Relaxed structures from a DFT study of these cases:
- S in place of one Mo atom 0.1 Å below the Mo/Si-terminated tetragonal MoSi2(110) surface
- S in place of one Mo atom 2.3 Å below the Mo/Si-terminated tetragonal MoSi2(110) surface
- S in place of one Mo atom 4.6 Å below the Mo/Si-terminated tetragonal MoSi2(110) surface

They can include metastable forms, forms that only their symmetry keeps from distorting, and reference structures, such as a clean host or a free molecule. Many lattices were held, and may come from another functional. Learned potentials proposed many of the starting structures, and made any amorphous part.

A slab (17 Mo, 1 S and 36 Si atoms), relaxed in rev-vdW-DF2 with the first 18 atoms held:
54
Lattice="7.8727 0 0 -3.9298 6.8142 0 0 0 24.9" pbc="T T F"
Si -0.647 1.121 5.5
Mo 1.969 1.136 5.5
Si 4.585 1.15 5.5
Mo -1.965 3.407 5.5
Si 0.651 3.421 5.5
Si 3.292 3.393 5.5
Si -3.283 5.693 5.5
Si -0.642 5.664 5.5
Mo 1.974 5.678 5.5
Mo 0 0 7.773
Si 2.616 0.014 7.773
Si -1.318 2.286 7.773
Si 1.322 2.257 7.773
Mo 3.938 2.271 7.773
Si -2.612 4.529 7.773
Mo 0.004 4.543 7.773
Si 2.62 4.557 7.773
Si 1.327 6.8 7.773
Si -0.647 1.122 10.046
Mo 1.965 1.133 10.034
Mo -1.961 3.41 10.035
Si 0.652 3.42 10.049
Si 3.29 3.397 10.047
Si -3.282 5.69 10.048
Si -0.644 5.666 10.043
Mo 1.974 5.677 10.045
Si 4.586 1.148 10.052
Mo 0.006 0 12.316
Si 2.628 0.009 12.305
Si 1.325 2.266 12.309
Mo 3.938 2.269 12.294
Si 6.55 2.276 12.307
Mo -0.001 4.538 12.314
Si 5.248 4.53 12.318
Si 1.325 6.802 12.338
Si 2.623 4.551 12.359
Mo 1.985 1.138 14.543
Si 7.221 1.123 14.59
Si 4.568 1.166 14.586
Si 0.64 3.418 14.573
Mo 5.88 3.387 14.558
Si -3.278 5.7 14.606
Si -0.646 5.677 14.618
Mo 1.974 5.684 14.633
Si 3.309 3.351 14.666
Mo 0.014 0.072 16.748
Mo -0.025 4.506 16.717
Si -1.233 2.3 16.813
Si 1.252 2.274 16.779
Si -2.583 4.58 16.828
Si 2.58 0.012 16.89
Si 2.685 4.477 16.9
Si 1.46 6.536 17.119
S 4.064 1.127 18.14

A slab (17 Mo, 1 S and 36 Si atoms), relaxed in rev-vdW-DF2 with the first 18 atoms held:
54
Lattice="7.8727 0 0 -3.9298 6.8142 0 0 0 24.9" pbc="T T F"
Si -0.647 1.121 5.5
Mo 1.969 1.136 5.5
Si 4.585 1.15 5.5
Mo -1.965 3.407 5.5
Si 0.651 3.421 5.5
Si 3.292 3.393 5.5
Si -3.283 5.693 5.5
Si -0.642 5.664 5.5
Mo 1.974 5.678 5.5
Mo 0 0 7.773
Si 2.616 0.014 7.773
Si -1.318 2.286 7.773
Si 1.322 2.257 7.773
Mo 3.938 2.271 7.773
Si -2.612 4.529 7.773
Mo 0.004 4.543 7.773
Si 2.62 4.557 7.773
Si 1.327 6.8 7.773
Si -0.648 1.123 10.047
Mo 1.966 1.134 10.031
Mo -1.962 3.409 10.036
Si 0.652 3.418 10.042
Si -3.282 5.691 10.047
Si -0.645 5.667 10.042
Mo 1.973 5.678 10.048
Si 4.585 1.149 10.051
Si 3.291 3.393 10.051
Mo 0.015 0.009 12.316
Si 2.625 0.017 12.303
Si 1.329 2.263 12.303
Mo 3.934 2.269 12.305
Si 6.547 2.274 12.312
Mo -0.006 4.537 12.309
Si 2.63 4.547 12.342
Si 5.247 4.528 12.312
Si 1.323 6.813 12.342
Si 0.645 3.433 14.548
Si -0.635 5.654 14.548
Mo 1.982 1.143 14.604
Si 7.219 1.12 14.603
Mo 5.897 3.401 14.57
Mo 1.974 5.679 14.568
Si 4.585 5.688 14.603
Si 4.58 1.174 14.687
Si 3.309 3.377 14.685
Mo 0.005 4.543 16.718
Mo 0.029 0.017 16.767
Si -1.254 2.32 16.826
Si 1.329 2.352 16.779
Si -2.55 4.566 16.826
Si -1.231 6.786 16.779
Si 2.614 4.626 16.87
Si 1.382 6.761 16.87
S 1.731 0.999 18.489

A slab (17 Mo, 1 S and 36 Si atoms), relaxed in rev-vdW-DF2 with the first 18 atoms held:
54
Lattice="7.8727 0 0 -3.9298 6.8142 0 0 0 24.9" pbc="T T F"
Si -0.647 1.121 5.5
Mo 1.969 1.136 5.5
Si 4.585 1.15 5.5
Mo -1.965 3.407 5.5
Si 0.651 3.421 5.5
Si 3.292 3.393 5.5
Si -3.283 5.693 5.5
Si -0.642 5.664 5.5
Mo 1.974 5.678 5.5
Mo 0 0 7.773
Si 2.616 0.014 7.773
Si -1.318 2.286 7.773
Si 1.322 2.257 7.773
Mo 3.938 2.271 7.773
Si -2.612 4.529 7.773
Mo 0.004 4.543 7.773
Si 2.62 4.557 7.773
Si 1.327 6.8 7.773
Mo 1.979 1.137 10.036
Si 4.594 1.147 10.034
Mo -1.963 3.404 10.023
Si 0.65 3.412 10.034
Si 3.302 3.402 10.044
Si -0.655 5.66 10.044
Mo 1.968 5.67 10.036
Si -0.648 1.124 10.063
Si -3.277 5.683 10.088
Mo -0.014 0.024 12.326
Si 5.255 0 12.306
Si -1.335 2.316 12.316
Si 1.311 2.266 12.306
Mo 3.939 2.262 12.297
Mo 0.012 4.538 12.297
Si 2.64 4.555 12.304
Si -1.322 6.81 12.304
Si -2.584 4.48 12.497
Si 4.468 1.042 14.55
Mo 1.927 1.136 14.53
Si 0.803 3.469 14.55
Mo 1.994 5.715 14.53
Si 3.334 3.367 14.57
Si -3.256 5.646 14.642
Si -0.641 5.615 14.57
Si -0.582 1.009 14.7
S -1.711 2.967 15.658
Mo 4.004 2.237 16.703
Mo 0.001 4.469 16.703
Mo -3.864 6.699 16.845
Si 1.398 2.206 16.925
Si 2.624 4.512 16.9
Si 1.333 6.708 16.925
Si -1.277 6.804 16.9
Si -2.628 4.558 17.429
Si 6.68 2.061 17.649

A slab (17 Mo, 1 S and 36 Si atoms), relaxed in rev-vdW-DF2 with the first 18 atoms held:
54
Lattice="7.8727 0 0 -3.9298 6.8142 0 0 0 24.9" pbc="T T F"
Si -0.647 1.121 5.5
Mo 1.969 1.136 5.5
Si 4.585 1.15 5.5
Mo -1.965 3.407 5.5
Si 0.651 3.421 5.5
Si 3.292 3.393 5.5
Si -3.283 5.693 5.5
Si -0.642 5.664 5.5
Mo 1.974 5.678 5.5
Mo 0 0 7.773
Si 2.616 0.014 7.773
Si -1.318 2.286 7.773
Si 1.322 2.257 7.773
Mo 3.938 2.271 7.773
Si -2.612 4.529 7.773
Mo 0.004 4.543 7.773
Si 2.62 4.557 7.773
Si 1.327 6.8 7.773
Mo 1.967 1.128 10.04
Si 7.216 1.124 10.038
Si 4.569 1.177 10.012
Mo -1.957 3.405 10.04
Si 0.668 3.423 10.033
Si -0.639 5.674 10.038
Si 4.58 5.679 10.033
Si 3.315 3.353 10.142
Mo 1.959 5.705 10.066
Si 1.363 2.247 12.299
Si -1.165 2.316 12.272
Si 2.653 4.5 12.34
Si 5.249 4.489 12.299
Mo 0.02 4.556 12.315
Si -1.417 6.711 12.272
Mo 3.923 6.807 12.315
Si 1.408 6.659 12.41
S 4.174 1.864 13.111
Mo 2.066 1.113 14.526
Mo 5.879 3.312 14.526
Si 0.669 3.363 14.635
Si -3.242 5.648 14.635
Si -0.576 1.083 14.662
Si -0.645 5.583 14.662
Mo 2.019 5.6 14.652
Si 3.275 3.422 14.904
Si 4.727 0.903 15.035
Mo -0.004 4.446 16.768
Mo -3.842 6.773 16.768
Mo 3.978 2.202 16.88
Si -1.284 2.232 17.012
Si 1.362 2.172 16.972
Si -2.558 4.452 16.971
Si -1.285 6.772 17.012
Si 2.641 4.52 17.08
Si 1.422 6.635 17.208

A slab (17 Mo, 1 S and 36 Si atoms), relaxed in rev-vdW-DF2 with the first 18 atoms held:
54
Lattice="7.8727 0 0 -3.9298 6.8142 0 0 0 24.9" pbc="T T F"
Si -0.647 1.121 5.5
Mo 1.969 1.136 5.5
Si 4.585 1.15 5.5
Mo -1.965 3.407 5.5
Si 0.651 3.421 5.5
Si 3.292 3.393 5.5
Si -3.283 5.693 5.5
Si -0.642 5.664 5.5
Mo 1.974 5.678 5.5
Mo 0 0 7.773
Si 2.616 0.014 7.773
Si -1.318 2.286 7.773
Si 1.322 2.257 7.773
Mo 3.938 2.271 7.773
Si -2.612 4.529 7.773
Mo 0.004 4.543 7.773
Si 2.62 4.557 7.773
Si 1.327 6.8 7.773
Mo 1.962 1.128 10.021
Si 4.581 1.175 9.975
Si 0.662 3.421 10.037
Si 4.586 5.678 10.048
Si 7.219 1.128 10.052
Mo -1.96 3.404 10.05
Si 3.31 3.354 10.116
Si -0.641 5.673 10.051
Mo 1.967 5.701 10.071
Mo -0.002 0.002 12.331
Si -1.237 2.323 12.335
Si 1.291 2.258 12.293
Mo 0.034 4.524 12.323
Si -1.421 6.629 12.272
Si 5.188 4.376 12.361
Si 2.672 4.469 12.356
Si 1.429 6.615 12.391
S 3.92 1.54 12.821
Mo 2.076 1.138 14.548
Mo -1.882 3.412 14.62
Si 0.727 3.41 14.648
Mo 2.058 5.654 14.642
Si -0.55 1.134 14.654
Si -0.583 5.631 14.678
Si -3.2 5.698 14.657
Si 3.375 3.449 14.781
Si 4.785 1.07 14.875
Mo 0.113 0.015 16.783
Mo 4.017 2.248 16.83
Mo 0.078 4.517 16.802
Si 1.426 2.226 16.905
Si 2.694 0.018 16.963
Si -1.245 2.293 16.985
Si -2.512 4.505 16.967
Si 2.697 4.568 16.994
Si 1.454 6.725 17.06
